Calculated properties

DFT-PBE predicts that CoAg₂Al₅ (P3̄m1, trigonal) has a lattice parameter a of 2.866 Å, a lattice parameter c of 17.63 Å, a mass density of 5.422 g cm⁻³, a mean nearest-neighbour distance of 2.699 Å, a minimum first-shell distance around Al of 2.442 Å and a distance from aluminum to the furthest atom in its first coordination sphere of 2.889 Å.
DFT (r2SCAN) predicts that Ag₂PtF₆ (P3̄m1, trigonal) has a static dielectric constant κ of 10.0.
DFT (LDA) predicts that Al₄P₃As (Amm2, orthorhombic) (biaxially strained by -1.2% in the (001) plane) has a strain energy of 2.450 meV/atom and a mean in-plane stress σ_∥ (positive = tensile) of -1.551 GPa.
DFT (LDA) gives CuZn₂O₃ (P3m1, trigonal) (remark: doubtful: it includes the strain energy of another functional's geometry) a formation energy of -1.38 eV per atom.